Calculated properties

Formula, System, Method, Remark, Mean reaction energy per molecule [eV], Reaction energy of putting back the most weakly held molecule [eV]
bare TiN(100) surface, "full inhibitor layer of acetylacetone (enol) (bound by Hacac → C5H7O2* + ½ H2), 1.78 nm² periodic slab, molecular surface concentration 3.4 nm⁻²", r2SCAN+rVV10, this method missed its lab check on layers' densities and losses; its electronic state is in doubt, -2.29, -2.13
bare Mo(110), "full inhibitor layer of benzotriazole (bound by benzotriazole → C6H5N3*), 1.54 nm² cell, 2.0 molecules per nm²", r2SCAN+rVV10, this method missed its lab check on layers' densities and losses; sensitive to the site, -6.03, -5.88
non-crystalline TiO2 with 4.1 surface OH groups per square nanometer, "full inhibitor layer of acetic acid (bound by AcOH + OH* → C2H3O2* + H2O), 1.46 nm² periodic slab, molecular surface concentration 4.1 nm⁻²", ωB97M-V//r2SCAN+rVV10, r2SCAN+rVV10 missed its lab check on layers' densities and losses; one patch of a glass that a learned potential made, -0.26, -0.22
Cl-covered α-cristobalite SiO2(101) (Cl coverage 4.9 nm⁻²), "full inhibitor layer of aniline (bound by aniline + Cl* → C6H6N* + HCl), 1.63 nm² periodic slab, molecular surface concentration 4.9 nm⁻²", optB88-vdW//r2SCAN+rVV10, r2SCAN+rVV10 missed its lab check on layers' densities and losses; this layer may not form, -0.18, -0.29
clean Ru(0001), "full inhibitor layer of HCOOH (bound by HCOOH → CHO2* + ½ H2), 1.57 nm² periodic slab, molecular surface concentration 7.6 nm⁻²", rev-vdW-DF2//r2SCAN+rVV10, r2SCAN+rVV10 missed its lab check on layers' densities and losses, -1.37, -1.06
clean Cu(100), "full inhibitor layer of (dimethylamino)trimethylsilane (bound by SiMe3(NMe2) → SiC5H14N* + ½ H2), 1.01 nm² periodic slab, molecular surface concentration 2.0 nm⁻²", RPBE//r2SCAN+rVV10, r2SCAN+rVV10 missed its lab check on layers' densities and losses; the full layer is unfavourable at 200 °C and 100 Pa, 1.70, 1.90
"hydroxylated (-111) surface of monoclinic ZrO2, with 4.5 bridging OH groups per nm²", "full inhibitor layer of pyridine (bound by pyridine → pyridine*), 1.33 nm² periodic slab, molecular surface concentration 3.8 nm⁻²", rev-vdW-DF2//r2SCAN+rVV10, r2SCAN+rVV10 missed its lab check on layers' densities and losses; this layer may not form, -1.05, -0.89
amorphous HfO2 with 6.7 OH per nm², "full inhibitor layer of pentanenitrile (bound by BuCN + H* → C5H10N*), 1.19 nm² cell, 3.3 molecules per nm²", HSE06-D3(BJ)//r2SCAN+rVV10, r2SCAN+rVV10 missed its lab check on layers' densities and losses; one patch of a glass that a learned potential made; this layer may not form, -1.48, -1.45
bare a-Al2O3, "full inhibitor layer of aniline (bound by aniline → C6H6N* + H*), 1.11 nm² periodic slab, molecular surface concentration 2.7 nm⁻²", rev-vdW-DF2//r2SCAN+rVV10, r2SCAN+rVV10 missed its lab check on layers' densities and losses; one patch of a glass that a learned potential made, -1.40, -1.20
amorphous InGaZnO4 with 6.9 OH per nm², "full inhibitor layer of aniline (bound by aniline + OH* → C6H6N* + H2O), 1.16 nm² cell, 4.3 molecules per nm²", HSE06-D3(BJ)//r2SCAN+rVV10, r2SCAN+rVV10 missed its lab check on layers' densities and losses; one patch of a glass that a learned potential made; sensitive to the site; the slab has a lower form, -0.19, 0.03
bare W(110), "full inhibitor layer of 1-hexene (bound by BuCHCH2 → C6H11* + ½ H2), 1.48 nm² cell, 3.4 molecules per nm²", r2SCAN+rVV10, this method missed its lab check on layers' densities and losses, -1.80, -0.50
"NH2/NH-terminated amorphous Si3N4 (4.3 NH2/nm², 4.3 NH/nm²)", "full inhibitor layer of isopropanol (bound by iPrOH → C3H7O* + H*, opening a bond of the surface), 1.16 nm² periodic slab, molecular surface concentration 1.7 nm⁻²", rev-vdW-DF2//r2SCAN+rVV10, r2SCAN+rVV10 missed its lab check on layers' densities and losses; one more molecule would fit; one patch of a glass that a learned potential made; sensitive to the site; the slab has a lower form; this layer may not form, -1.54, -1.48